formula & space group & system & functional & remark & most stable charge with Fermi level in mid gap [e] \\
\hline
HfZrO$_4$ & P2$_1$ & point defect $\mathrm{N_{i}}$, chemically ordered alloy, elemental reservoirs (Δμ$_i$ = 0 for all species) & HSE06 hybrid DFT & a lower state may be missing; not checked against measurements & -1 \\
free-standing puckered GeS ML with F at one S site & - & - & r²SCAN+rVV10 & - & 0.00 \\
CH on Se's site in free-standing monolayer GaSe & - & - & r²SCAN+rVV10 & - & -1 \\
Ru on W's site beside an adatom of H in free-standing monolayer 2H-WS2 & - & - & rev-vdW-DF2 & - & 0.00 \\